{"formula": "arsenopyrite FeAsS", "observed": "band gap = 0.78 eV", "xc": "hybrid DFT (HSE06)", "remark": "doubtful: the k-points may have missed a band edge, or a crossing of bands", "theoretical E_gap [eV]": 1.53}
{"formula": "InGaO3", "sg": "R32", "observed": "InGaO3 (β-Ga2O3 type, C2/m): band gap = 3.3 eV (approximate)", "xc": "WC", "theoretical E_gap [eV]": 1.31}
{"formula": "ScInN2", "sg": "Cm", "xc": "hybrid DFT (HSE06)", "theoretical E_gap [eV]": 2.04}
{"formula": "monoclinic ZrH4", "sg": "C2/c, monoclinic", "xc": "rev-vdW-DF2", "theoretical E_gap [eV]": 3.64}
{"formula": "wurtzite ZnO", "sg": "P63mc", "case": "+1% uniaxial strain along [0001]", "observed": "unstrained ZnO (P63mc): band gap = 3.44 eV", "xc": "SCAN", "theoretical E_gap [eV]": 1.07}
{"formula": "monoclinic Sn2GeSiN4", "sg": "Cm, monoclinic", "xc": "HSE06@PBE", "theoretical E_gap [eV]": 1.18}
{"formula": "vacancy-ordered double perovskite Rb2SnBr6", "sg": "Fm-3m", "case": "-1.5% biaxial strain in the (110) plane", "xc": "DFT-LDA", "theoretical E_gap [eV]": 0.36}
{"formula": "rhombohedral Al2PSb", "sg": "R3m, rhombohedral", "xc": "DFT (PBE)", "theoretical E_gap [eV]": 0.38}
{"formula": "monoclinic Ga3AlN4", "sg": "Pm, monoclinic", "case": "at 16 GPa", "observed": "Al0.25Ga0.75N (alloy): optical gap = 4.2 eV (film, nanostructure, 10 K, approximate absorption edge, waveguide layer in GaN quantum dot heterostructure, photoluminescence excitation)", "xc": "DFT (r2SCAN)", "theoretical E_gap [eV]": 3.38}
{"formula": "rhombohedral Ca2F3Cl", "sg": "R3m, rhombohedral", "xc": "HSE06@PBE", "theoretical E_gap [eV]": 7.29}
{"formula": "rhombohedral HfZr2Ti2N5", "sg": "R-3m, rhombohedral", "case": "biaxially strained by -2.4% in the (0001) plane, cell otherwise fixed", "xc": "DFT (PBEsol)", "theoretical E_gap [eV]": 0.00}
{"formula": "hexagonal In2GaAlS6", "sg": "P-6m2, hexagonal", "xc": "HSE06@PBE", "theoretical E_gap [eV]": 1.30}
{"formula": "orthorhombic AlBNSb", "sg": "Pmm2, orthorhombic", "xc": "DFT (PBEsol)", "theoretical E_gap [eV]": 0.00}
{"formula": "orthorhombic B4N3P", "sg": "Amm2, orthorhombic", "xc": "LDA+SOC", "theoretical E_gap [eV]": 0.90}
{"formula": "wurtzite InSb", "case": "(0001) in-plane biaxial strain of -1.6%", "observed": "unstrained InSb (ZnS type, F-43m): band gap = 0.17 eV (298 K)", "xc": "PBEsol0", "theoretical E_gap [eV]": 0.63}
{"formula": "In2PAs", "sg": "P3m1", "xc": "PBE0", "theoretical E_gap [eV]": 1.42}
{"formula": "cubic SrTiO3", "case": "(001) in-plane biaxial strain of +1%", "observed": "unstrained SrTiO3 (cubic perovskite, Pm-3m): band gap = 3.2 eV", "xc": "hybrid DFT (HSE06)", "theoretical E_gap [eV]": 3.21}
{"formula": "orthorhombic RbAuSe", "sg": "Cmcm, orthorhombic", "case": "biaxially strained by +2.4% in the (100) plane, cell otherwise fixed", "xc": "DFT (r2SCAN)", "theoretical E_gap [eV]": 2.09}
{"formula": "YLuO3", "sg": "I4/mcm", "xc": "vdW-DF-cx", "theoretical E_gap [eV]": 1.95}
{"formula": "MnP-type NiSi", "case": "(100) in-plane biaxial strain of -0.5%", "observed": "unstrained NiSi (Pnma): band gap = 0 eV (metallic, no gap)", "xc": "DFT (PBE)", "theoretical E_gap [eV]": 0.00}
{"formula": "monoclinic Al3B5As8", "sg": "Pm, monoclinic", "xc": "PBE+D3(BJ)", "theoretical E_gap [eV]": 0.00}
{"formula": "monoclinic Sc4InN5", "sg": "C2/m, monoclinic", "case": "+1.6% axial strain along [001] at fixed cross-section", "xc": "DFT (PBEsol)", "theoretical E_gap [eV]": 0.62}
{"formula": "AuBr", "case": "sheet", "xc": "hybrid DFT (HSE06)", "theoretical E_gap [eV]": 3.19}
{"formula": "2H-WTe2", "case": "(0001) in-plane biaxial strain of +0.8%", "observed": "WTe2 (1T', 6-layer polytype): band gap = 0.06 eV (quantum spin Hall monolayer on bilayer graphene/6H-SiC, scanning tunneling spectroscopy)", "xc": "HSE06@PBE", "theoretical E_gap [eV]": 1.17}